DFT results

Q: What does RPA, on RPBE's structures give for the (210) surface of FeB-type HfSi (Pnma) (sites: 1)?
A: The E$_{ads}$(C) from the RPA is 2.21 eV.

Q: What does RPA, on RPBE's structures give for the (001) surface of Ga$_{2}$IrNi$_{6}$Zn$_{3}$ (P1, triclinic) (sites: 1)?
A: The E$_{ads}$(C) from the RPA is 2.27 eV.

Task: estimate the RPA, on RPBE's structures result for the (112) surface of Ni2CuZn (P4/mmm) (sites: 1).
Answer: E$_{ads}$(C) from the RPA 1.54 eV, E$_{ads}$(O) from the RPA -0.14 eV and ΔΔE_ads(C − O) at the RPA level 1.68 eV